Computed values

Crystal	Symmetry	System	Method	Vacuum work function [eV]
CoAl4(001)	I4/m	thickness t = 5.7 Å	PBEsol	4.52